Computed values

Formula  System  Functional  Remark  Electron affinity (EA) [eV]
MoSeTe  sheet  r2SCAN meta-GGA  doubtful  4.40
Ba2SnGeSe4  free-standing 2D crystal  vdW-DF-cx  doubtful  2.26
Pb3GeSSe2Te  free-standing 2D crystal  DFT (PBE)  doubtful  3.49
ScGe2SbS5  free-standing 2D crystal  PBEsol+SOC  doubtful  5.70
BiSbI6  free-standing 2D crystal  WC  -  3.90
ordered GeTe0.5Se0.5  free-standing 2D crystal  HSE06@PBE  -  3.30
GeBi2STe3  free-standing 2D crystal, +4.5% in-plane uniaxial strain perpendicular to the shortest lattice vector, other dimensions fixed  DFT-LDA  doubtful  5.53
SnPt2SSe5  free-standing 2D crystal, -0.5% in-plane uniaxial strain perpendicular to the shortest lattice vector  DFT (PBEsol)  doubtful: the k-points may have missed a band edge, or a crossing of bands  4.58
InSbSeTe2  free-standing 2D crystal  PBE+D3(BJ)  doubtful  4.40
molybdenum diselenide  free-standing 2D crystal  DFT (PBE)  -  3.87
SnSSe  free-standing 2D crystal  RPBE+D3+SOC  doubtful  5.16
GeBi2Te4  free-standing 2D crystal, biaxial strain ε_∥ = +1.6%  optB88-vdW  doubtful  5.26